At the rev-vdW-DF2 level, OH adsorbed on CH$_2$CHCH$_2$-precovered Mo(110) with 2.7 CH$_2$CHCH$_2$ per nm² (simulation cell of 1.12 nm² in the surface plane) shows a shortest adsorbate-to-substrate O–Mo bond distance of 2.14 angstrom and an intra-adsorbate O–H bond length of 0.97 angstrom.

At the rev-vdW-DF2 level, CH$_3$OH bound to the (001) face of β-Mo$_2$N terminated by both molybdenum and nitrogen shows a shortest adsorbate-to-substrate O–Mo bond distance of 2.25 angstrom, an intra-adsorbate C–H bond length of 1.10 angstrom, an intra-adsorbate C–O bond length of 1.45 angstrom and an intra-adsorbate O–H bond length of 0.98 angstrom.